Ga₄SeS₃ (No. 156), neutral Se vacancy defect, under -2.4% of biaxial strain in the (0001) plane, 32-atom cell, from the pure elements; SCAN (remark: doubtful: it includes the strain energy of another functional's geometry); E_f 2.22 eV
ScGe₂SbTe₅ (No. 156), neutral Sc vacancy defect, 36-atom cell, from the pure elements; PET-OMat-S (machine-learned potential) (remark: doubtful: it includes the strain energy of another functional's geometry); E_f 3.95 eV
InGa₂N₃ (No. 156), neutral N self-interstitial, 24-atom cell, from the pure elements; PBE+D3 (remark: doubtful: it includes the strain energy of another functional's geometry); E_f 4.64 eV
SiSe2 (Ibam), neutral F interstitial, 36-atom cell, Se-rich; BLYP+D3(BJ) (remark: doubtful: it includes the strain energy of another functional's geometry); E_f -1.95 eV
Ti₂Zr₃HfN₆ (No. 164), neutral Ti vacancy defect, 48-atom cell, from the pure elements; LAK (remark: doubtful: it includes the strain energy of another functional's geometry); E_f 2.54 eV
Zn₂CdS₃ (No. 156), neutral Cd vacancy defect, 24-atom cell, from the pure elements; DFT-PBEsol (remark: doubtful: it includes the strain energy of another functional's geometry); E_f 3.63 eV
RuHfP (No. 157), neutral O at an interstitial site, 27-atom cell, from the pure elements; DFT (r2SCAN) (remark: doubtful: two programs disagree under PBEsol); E_f -1.41 eV
Ga₅InP₂As₄ (No. 6), neutral antisite As on the Ga sublattice (site 5 of 5), 24-atom cell, from the pure elements; DFT (LDA) (remark: doubtful); E_f 2.07 eV
HgCdMg₂Te₄ (No. 6), neutral Mg vacancy defect (site 1 of 2), 32-atom cell, from the pure elements; DFT (r2SCAN); E_f 4.02 eV
chalcopyrite ZnSiP2 (I-42d), neutral Si-on-Zn antisite, 32-atom cell, from the pure elements; BLYP+D3(BJ) (remark: doubtful); E_f 2.22 eV
TaZrSi₂ (No. 166), neutral H at an interstitial site, 28-atom cell, from the pure elements; DFT (r2SCAN); E_f 0.58 eV
SnGeO₄ (No. 13), neutral H at an interstitial site, 24-atom cell, from the pure elements; r2SCAN+D3(BJ)-ATM (remark: doubtful: it includes the strain energy of another functional's geometry); E_f 1.84 eV
antimony selenide bromide (No. 62), neutral Sb vacancy defect, 24-atom cell, from the pure elements; PBE+D3 (remark: doubtful: it includes the strain energy of another functional's geometry); E_f 2.45 eV
magnesium monoxide (No. 216), neutral H at an interstitial site, 32-atom cell, O-rich; SevenNet-0 (machine-learned potential); E_f 0.90 eV
Cd₂SeTe (No. 1), neutral Te vacancy defect (site 1 of 3), 24-atom cell, from the pure elements; MACE-MPA-0 (machine-learned potential); E_f 2.37 eV
Ti₂ZrN₃ (No. 164), neutral Ti vacancy defect, 24-atom cell, from the pure elements; DFT-PBEsol; E_f 4.13 eV
Bi₄Ag₄Se₇S (No. 160), neutral antisite Se on the Bi sublattice (next to 1 S and 5 Se), 32-atom cell, from the pure elements; PET-MAD-S 1.6 (machine-learned potential); E_f 1.65 eV
AlGaP₂ (No. 160), neutral P vacancy defect (next to 1 Al and 3 Ga), 32-atom cell, from the pure elements; DFT (r2SCAN); E_f 3.79 eV
SnGe₉ (No. 160), neutral Ge vacancy defect (site 7 of 9), 30-atom cell, Sn-rich; DFT (LDA) (remark: doubtful: it includes the strain energy of another functional's geometry); E_f 2.95 eV
TaP₄ (No. 15), neutral P vacancy defect (next to 2 P and 2 Ta), 30-atom cell, Ta-rich; SevenNet-0 (machine-learned potential); E_f 1.45 eV
Au (Fm-3m), neutral Au vacancy, 27-atom cell, from the pure elements; DFT-PBEsol; E_f 0.44 eV; vs lab value: Au (fcc, Fm-3m): vacancy formation energy = 0.98 eV
Cu₄NH (No. 111), neutral N vacancy defect, under +1.2% of biaxial strain in the (001) plane, 24-atom cell, from the pure elements; SevenNet-l3i5 (machine-learned potential); E_f -1.98 eV
infinite-layer CuCaO₂, neutral Ca vacancy defect, 32-atom cell, from the pure elements; vdW-DF2 (remark: doubtful: it includes the strain energy of another functional's geometry); E_f 7.00 eV
Hf₄C₃N (No. 221), neutral Hf self-interstitial, 32-atom cell, from the pure elements; DFT-PBE; E_f 11.50 eV
ZnMgO₂ (No. 115), neutral O vacancy defect, 32-atom cell, from the pure elements; MACE-MPA-0+D3(BJ) (machine-learned potential); E_f 5.42 eV
NbTaY₂O₈ (No. 5), neutral O self-interstitial, 24-atom cell, from the pure elements; MACE-MPA-0 (machine-learned potential); E_f 1.50 eV
Al₃Ga₂ScN₆ (No. 8), neutral Al vacancy defect (site 1 of 3), 36-atom cell, from the pure elements; DFT-PBEsol; E_f 9.53 eV
yavapaiite-type SnBaP₂O₈, neutral O self-interstitial, 36-atom cell, from the pure elements; SevenNet-l3i5 (machine-learned potential); E_f 1.90 eV
VTaC (No. 156), neutral antisite vanadium on the Ta sublattice, 27-atom cell, from the pure elements; MACE-MPA-0 (machine-learned potential); E_f 0.56 eV
Ge3Si3N8 (P-6), neutral H interstitial, 28-atom cell, from the pure elements; DFT-PBEsol; E_f 2.35 eV
R8 Si (R-3), neutral Si vacancy (site 1 of 2), 32-atom cell, from the pure elements; optB88-vdW (remark: doubtful: it includes the strain energy of another functional's geometry); E_f 2.52 eV
Nb₃TaN₄ (No. 25), neutral Ta vacancy defect, 32-atom cell, from the pure elements; DFT (r2SCAN); E_f 2.08 eV